Calculated properties

Compound  Space group  Theory  Resistivity times mean free path along worst axis [×10⁻¹⁶ Ω m²]  Spin polarisation of current [%]
FeNi₆Pt₂  C2/m, monoclinic  r²SCAN  11.8  60